Simulation summary

| Formula | Symmetry | System | measured | Functional | Remark | Result |
|---|---|---|---|---|---|---|
| tetragonal Y2AgGe2 | P4/mbm, no. 127 | aluminum atom occupying a germanium lattice site (Al_Ge), 1/12 substitution | - | HSE06 | - | electronic DOS in a window of about ±0.4 eV centered on the Fermi energy 0.386 states/eV per atom |
| tetragonal La12AgAl3 | P4/mmm, no. 123 | neutral lanthanum vacancy defect (Vac_La) (site 2 of 5), 32 atoms per supercell, pure elements as reference | - | HSE06 | doubtful: it includes the strain energy of another functional's geometry | energy of formation 1.17 eV |
| InSb-IV | Cmcm, no. 63 | germanium atom occupying an antimony lattice site (Ge_Sb) (6-fold site), 1/12 substitution | - | PBEsol | - | unit cell dimension a 5.992 angstrom; b-axis length 6.135 angstrom; lattice parameter c 17.48 angstrom; average distance from the impurity site to the 6 nearest atoms 2.954 angstrom; volume change per atom -1.707 % |
| gamma-MnP4 | - | ruthenium atom occupying a manganese lattice site (Ru_Mn) (site 2 of 2), 1/8 substitution | - | PET-OMat-S (machine-learned potential) | - | substitutional energy -0.13 eV |
| tetragonal Pt2AgGa2(100) | P4/mbm, no. 127 | 11.1 Å thick film | - | HISS | doubtful: it includes the strain energy of another functional's geometry | E_surf 1.71 J m-2 |
| tetragonal ThNAt | P4/nmm, no. 129 | - | - | PET-MAD-S 1.6+D3(BJ) (machine-learned potential) | - | softest optical mode frequency at q = 0 (negative if unstable) 41.16 cm⁻¹ |
| monoclinic Cs2Li2ThSe4 | C2/m, no. 12 | neutral selenium vacancy defect (Vac_Se) (3-fold site), 27 atoms per supercell, pure elements as reference | - | PBEsol | - | energy of formation 4.62 eV |
| rhombohedral HfZr2NbN4(11-20) | R3m, no. 160 | 7.9 Å thick film | - | TM | - | workfunction 3.39 eV |
| SrCaGe | P-62m | (10-10) surface, 20.8 Å film | - | AM05 | - | workfunction 0.85 eV |
| Al2BP2As | I-4m2 | (100) surface, 7.3 Å film | - | HSEsol | - | calculated direct band gap 1.502 eV |
| BaSrPtO3 | C2/m | Se substituting for O (site 2 of 3), 1 in 18 | - | PBEsol | - | substitutional energy 2.73 eV |
| rhombohedral Mn2FeTaO6 | R3, no. 146 | chromium atom occupying a manganese lattice site (Cr_Mn) (site 1 of 2), 1/8 substitution | - | r2SCAN | - | substitutional energy -0.22 eV |
| monoclinic CuGeO3(010) | P2_1/c, no. 14 | 6.8 Å thick film | - | LDA | - | magnetization M 0.00 μB per atom |
| Sc2InAl2N5 | Imm2 | (010) surface, 8.8 Å film | - | HSE06 | - | ionisation energy 4.67 eV |
| monoclinic Se | C2/c, no. 15 | - | Se (amorphous): Young's modulus 10.3 GPa (293 K), Poisson's ratio 0.329 (glass); Se (hexagonal, P3121): shear modulus 9.2 GPa (300 K, Voigt-Reuss-Hill average of measured single-crystal constants); Se (trigonal, P3121): hole mass 1.4 m_e (density-of-states) | r²SCAN+D3(BJ) | doubtful: it relaxed to a cell whose proportions differ from the given one's by over 8% | direction-averaged hole mass m_h (harmonic mean) 0.298 mₑ; polycrystalline shear modulus in the Voigt-Reuss-Hill approximation 8.22 GPa; Young's modulus E in the Hill approximation 20.70 GPa; Poisson's ratio (Voigt–Reuss–Hill average) 0.259 |
| orthorhombic ordered Cd0.25Hg0.75As2 | C222, no. 21 | - | - | PET-OMat-S (machine-learned potential) | - | highest zone-center phonon frequency of the computed cell 239.9 cm⁻¹; CdAs2–HgAs2 mixing energy (I4122 endmembers as reference) 2.300 meV atom⁻¹ |
| trigonal Zr6CN | P-31c, no. 163 | - | - | WC | - | electronic DOS in a window of about ±0.4 eV centered on the Fermi energy 0.907 states/eV per atom |
| hexagonal BaZn(11-20) | P6_3/mmc, no. 194 | 11.5 Å thick film | - | r²SCAN+SOC | - | electronic DOS in a window of about ±0.2 eV centered on the Fermi energy 0.834 states/eV per atom |
| monoclinic HfZrTaSe6 | Cm, no. 8 | - | - | r²SCAN+rVV10 | - | heat of formation -1.32 eV/atom |
| orthorhombic ordered Mg0.5Cd0.5S(010) | Pmmn, no. 59 | 10.6 Å thick film | - | SCAN+rVV10 | doubtful: it includes the strain energy of another functional's geometry | E_surf 0.56 J m-2 |
| orthorhombic NbRhAs2 | Pnma, no. 62 | gold atom occupying a rhodium lattice site (Au_Rh), 1/8 substitution | - | HSE06 | - | electronic DOS in a window of about ±0.4 eV centered on the Fermi energy 0.283 states/eV per atom |
| Hf2S | P63/mmc | Co substituting for Hf, 1 in 16 | - | PBEsol | - | electronic DOS in a window of about ±0.4 eV centered on the Fermi energy 0.474 states/eV per atom; spin polarization near the Fermi level 4.93 %; net μ_spin per cell 1.466 μB; largest single-site spin moment (m_max) 1.098 μB |
| orthorhombic Rb2TiF5 | Immm, no. 71 | - | - | PBEsol | - | softest optical mode frequency at q = 0 (negative if unstable) 64.83 cm⁻¹ |
| C14 TiZn2 | P63/mmc | (10-10) surface, 8.6 Å film | - | r2SCAN | - | workfunction 4.10 eV |